Calculations on AlZnNaN$_{2}$ in P2/m with DFT-r2SCAN yield an optical dielectric constant calculated with r2SCAN of 4.70.